DFT results

[MACE-MPA-0 (machine-learned potential)] CSi2O6 [#5]: bulk modulus B = 90 GPa
[MACE-MPA-0 (machine-learned potential)] MgZn2Se3 [#156]: bulk modulus B = 52 GPa